Calculated properties

Crystal & System & Functional & Remark & Result \\
\hline
hydroxylated α-quartz SiO$_{2}$(10-10) with 7.6 vicinal silanols nm⁻² & etch step (*O)3Si(OH) + H2O(g) + H2O(g) → (*O)2Si(OH)2 + *OH + H2O(g) (H2O breaking the Si-O back bond, with a second H2O as the proton's relay), simulation cell of 1.31 nm² & transition-state theory on RPBE//r2SCAN+rVV10 & r2SCAN+rVV10 missed its lab check on barriers; a lower path may exist; the products lie above the transition state & log10 of the rate constant of crossing the barrier in s⁻¹ (from the adsorbed state, 25 °C) -38.1; log10 of the rate constant of crossing the barrier in s⁻¹ (from the adsorbed state, 250 °C) -16.4; log10 of the rate constant of crossing the barrier in s⁻¹ (from the adsorbed state, 600 °C) -4.9 \\
β-Si3N4(0001) with 6.0 NH2 and 6.0 NH per nm² & reaction N-Ta(NMe2)4* + N2H4 → N-Ta(NMe2)3(NHNH2)* + HNMe2 (co-reactant's ligand exchange; following N-H* + Ta(NMe2)5 → N-Ta(NMe2)4* + HNMe2; the grafted Ta is bonded to one NH of the surface), 1.50 nm² cell & transition-state theory on r2SCAN+rVV10 & this method missed its lab check on barriers; a higher saddle may lie on the way & log10 of the rate constant of crossing the barrier in s⁻¹ (from the adsorbed state, 100 °C) -2.7; log10 of the rate constant of crossing the barrier in s⁻¹ (from the adsorbed state, 200 °C) 0.5; log10 of the rate constant of crossing the barrier in s⁻¹ (from the adsorbed state, 300 °C) 2.6; log10 of the rate constant of crossing the barrier in s⁻¹ (from the adsorbed state, 400 °C) 4.1 \\
dimerized Si$_{0.5}$Ge$_{0.5}$(100)-(2×1) with all dimer atoms singly capped by chlorine & etch step (*Ge)2GeCl2 → the surface without it + GeCl2(g) (GeCl2 leaving; once the site has reacted with 1 HCl), at the Ge that starts bonded to Cl at 2.17, Cl at 2.18, Ge at 2.45 and Ge at 2.46 Å, whose 2.45 Å bond breaks, whose 2.46 Å bond breaks, 1.22 nm² cell & transition-state theory on HSE06-D3(BJ)//r2SCAN+rVV10 & r2SCAN+rVV10 missed its lab check on barriers; includes the strain of a crowded layer; one random arrangement of the alloy; the products lie above the transition state & log10 of the rate constant of crossing the barrier in s⁻¹ (25 °C) -13.5; log10 of the rate constant of crossing the barrier in s⁻¹ (250 °C) -1.4; log10 of the rate constant of crossing the barrier in s⁻¹ (600 °C) 5.0 \\
H-covered Si(111) & reaction GeH3SiH3(g) + H* → GeH3* + SiH4(g) (exchange with a surface group; the molecule's Ge atom gives one of its own H atoms to the leaving group, and takes the surface's) at a surface Si atom, 1.15 nm² cell & transition-state theory on HSE06-D3(BJ)//r2SCAN+rVV10 with a CCSD(T) cluster correction & not checked against measurements & log10 of the rate constant of crossing the barrier in s⁻¹ (from the adsorbed state, 800 °C) 5.7 \\